product complex of the gas-phase protolysis Rh(C2H4)2Cp + CH3SH → Rh(C2H4)2(CH3S) + CpH, singlet / r2SCAN-D4//ωB97X-D3(BJ) (remark: not checked against measurements) / enthalpy relative to the separated reactants at 298 K: 40.9 kJ mol⁻¹
amorphous oxide with a metal composition of In:Ga:Zn = 1:1:4, H atom (neighbours Zn at 1.63 Å (which has 3 O), Zn at 1.67 Å (3 O); nearest O at 2.41 and 2.85 Å) at an O vacancy with one H 3.4 Å away (charge -1; as H on metal; the missing O was bonded to 1 Ga and 2 Zn; the metals nearest to the vacant site are Zn at 1.6 Å, Zn at 1.7 Å, Zn at 2.1 Å, Zn at 2.2 Å and Zn at 3.3 Å) / LAK on r2SCAN geometries (remark: such values missed their lab check, which had only other elements; a learned potential made the glass; it may ionize in a larger cell; metals trap two of the electrons, and in HSE06 such forms are almost never as stable as charge +1; includes a lasting rearrangement of the glass) / C_Q (e²qQ/h) of ²H: 0.081 MHz / electric-field-gradient (EFG) asymmetry η: 0.20
zinc-blende CdTe, Ir incorporated on the Cd sublattice, with the pure elements as reservoirs / r2SCAN+rVV10 with HSE06 band edges (remark: not checked against measurements) / formation energy with the Fermi level at midgap: 3.12 eV / stable charge state q at midgap EF: 0.00 e
Y3Al5O12 garnet, Ag incorporated on the Al sublattice, on the 16a site with 6 O neighbours at a mean 1.92 Å, with the pure elements as reservoirs / HSE06 hybrid DFT (remark: not checked against measurements) / formation energy at the VBM for charge state -2: 16.09 eV
CH3C(O)O(ads) on Ir(100) / rev-vdW-DF2 / shortest O-Ir distance (adsorbate O, surface Ir): 2.07 angstrom / longest carbon-hydrogen bond length in the adsorbate: 1.10 angstrom / intra-adsorbate C–C bond length: 1.50 angstrom / C–O bond length in the adsorbate: 1.27 angstrom
regular Si-O bond near the interface of SiO2 on the polar faces of GaN, 1.3 Å into the amorphous SiO2 from interface 1, the Ga face, (0001), of GaN against SiO2, total charge 0, reaction: Si-O + NH3 → Si-NH2 + H-O / RPBE + transition-state theory with a kT/h prefactor (remark: one path at one site in one model; not checked against measurements) / log10(kf/s⁻¹) with zero-point energy correction at 125 °C: -26.5 / log10(kf/s⁻¹) with zero-point energy correction at 400 °C: -10.2 / decadic logarithm of the ZPVE-corrected rate constant of the reverse reaction in s⁻¹ at 125 °C: -23.1 / decadic logarithm of the ZPVE-corrected rate constant of the reverse reaction in s⁻¹ at 400 °C: -8.1
F-covered Ta(110) (3.3 F atoms per nm² on the terrace), etch step *TaF2 + *F → TaF3(g) (the Ta is an adatom, and takes F from the terrace), 1.23 nm² cell / r2SCAN+rVV10 (remark: a structure isn't fully relaxed) / zero-point contribution to ΔE_rxn to the separated products: -0.03 eV
NbSi2 (P6_222, hexagonal), freestanding 1.1-nm-thick (0001)-oriented thin film, 5 atomic layers, 300 K, current along [10-10] / RPBE on rescaled r2SCAN geometries (remark: not checked against measurements) / ballistic conductance normalised to width: 7.80 G₀/nm / G_ballistic/A: 0.546 ×10¹⁵ S/m² / ballistic conductance per area normalized to the bulk value: 1.60 / bulk-normalized conductivity (CRTA, same τ as bulk): 1.04